Simulation summary

SrRhSn3 [I4mm] | DFT (r2SCAN) | D_calc: 7.06 g/cm^3 | E_compound − E_competing phases: 8 meV/atom | N(EF): 0.35 per eV per atom